DFT results

clean Si(111)-2×2 with adatoms, band of the antisymmetric Si-H stretch of SiH2 bonded to C and Si (one mode per cell) at the reacting site after the step SiH3CH3(g) → SiH2CH3* + H* (at an adatom and the nearest rest atom (bare Si and bare Si)), 1.5 nm² cell
functional: rev-vdW-DF2
remark: the product may have lower forms
harmonic wavenumber: 2109 cm-1

quartz (silicon dioxide) in P3_221, B–K complex (B_Si–K_i), charge 0, C1 symmetry, local vibrational mode: the 2nd highest of 2, in a phonon gap
functional: HSE06 at r2SCAN's lattice
remark: its lab check passed, but had no case like this; the structure may be metastable in r2SCAN; may lie within the host's longitudinal optical band
harmonic wavenumber: 919 cm-1

hydroxylated (0001) surface of α-Al2O3 at a bridging OH coverage of 15.3 nm⁻², band of the bend of CH bonded to two C (mixed with the C-C stretch of CH bonded to two C; bend of CH bonded to two C and Hf; the 3rd highest in wavenumber of 7 such; one mode per cell) at the reacting site after the step O-H* + Hf(MeCp)2Me(OMe) → O-Hf(MeCp)2(OMe)* + CH4, 1.4 nm² supercell
functional: PBEsol
remark: such values missed their lab check in r2SCAN+rVV10; the product may have lower forms
harmonic wavenumber: 1037 cm-1

monoclinic hafnia, Si–Cu complex (Si_Hf–Cu_i), charge -1, C1 symmetry, local vibrational mode: the highest of 2, mainly a stretch of O-Si
functional: RPBE at r2SCAN's lattice
remark: its lab check passed, but had no case like this; may lie within the host's longitudinal optical band
harmonic wavenumber: 842 cm-1

(0001) face of beta-Si3N4 carrying 6.0 NH2 sites and 6.0 NH sites per nm², band of the twist of NH2 bonded to Hf and Si (mixed with the wag of NH2 bonded to Hf and Si; the higher in wavenumber of 2 such; one mode per cell) at the reacting site after the step N-HfCl3* + NH3 → N-HfCl2(NH2)* + HCl (earlier: HfCl4 binds at N-H and loses Cl as HCl), 1.5 nm² supercell
functional: rev-vdW-DF2
remark: such values missed their lab check in r2SCAN+rVV10; the product may have lower forms
harmonic wavenumber: 1078 cm-1

Ge(110) covered with hydrogen except at the reacting site, band of the Ge-H stretch of GeH bonded to three Ge (one mode per cell) at the reacting site after the step GeH3* → GeH* + H2(g) (at two bonded surface atoms (Ge-GeH3 and Ge-H)), 1.4 nm² supercell
functional: PBEsol
remark: the product may have lower forms
harmonic wavenumber: 2002 cm-1

bare Ru(0001), band of the symmetric N-C stretch of CH3 bonded to N (mixed with the rock of CH3 bonded to N; 4 modes per cell) at the reacting site after the step Hf(NMe2)4 → Hf(NMe2)3* + NMe2*, 1.0 nm² cell
functional: r2SCAN+rVV10
remark: such values missed their lab check in r2SCAN+rVV10; the product may have lower forms
harmonic wavenumber (intensity-weighted mean): 957 cm-1
harmonic wavenumber with D in place of H: 831 cm-1

GaN(10-10), with one OH on each top Ga and one H on each top N, band of the bend of NH bonded to three Ga (the lower in wavenumber of 2 such; 2 modes per cell), 1.0 nm² cell
functional: r2SCAN+rVV10
harmonic wavenumber (intensity-weighted mean): 961 cm-1
harmonic wavenumber with D in place of H: 744 cm-1

4H-silicon carbide, N–O complex (N_C–O_i), 4H polytype, charge +1, Cs symmetry, local vibrational mode: the 2nd highest of 2, in a phonon gap
functional: r2SCAN
remark: its lab check passed, but had no case like this
harmonic wavenumber: 720 cm-1
harmonic wavenumber (¹⁵N in place of ¹⁴N at the defect's N): 708 cm-1

β-Ga2O3 in C2/m, C on O's site next to interstitial H, charge +1, at a 3-fold site of O, C1 symmetry, local vibrational mode: the highest of 4, mainly a stretch of O-H
functional: HSE06 at r2SCAN's lattice
remark: rough, as the stretch pulls hard on its neighbours
harmonic wavenumber (80-site cell, one k-point): 2429 cm-1

monoclinic IGZO (InGaZnO4) in P2/m, Al–vacancy complex (Al_Ga–V_O), Ga and Zn ordered in rows, charge +2, C1 symmetry, local vibrational mode: the highest of 4, mainly a stretch of O-Al
functional: HSE06 at r2SCAN's lattice
remark: its lab check passed, but had no case like this; the structure may be metastable in r2SCAN
harmonic wavenumber: 801 cm-1